HSE12 run on copper chromium diselenide (CuCrSe2) (space group R3m, no. 160) finished: calculated band gap = 0.90 eV
r²SCAN+SOC run on Ba10InGa (space group I4/mmm) finished: E_f = -0.14 eV per atom
PET-OMat-S (machine-learned potential) run on CuAgHgSnSe2Te2 (space group C2), +1.6% biaxial strain in the (010) plane, other dimensions held finished: E(ε) − E(0) = 4.208 meV per atom, avg. in-plane stress (+ = tension) = 1.353 GPa
PET-OMat-S (machine-learned potential) run on B2FeMn3 (space group Fmm2, no. 42), +2% (001) biaxial strain, out-of-plane dimension fixed (remark: without LO-TO splitting) finished: highest Γ-point phonon frequency = 564 1/cm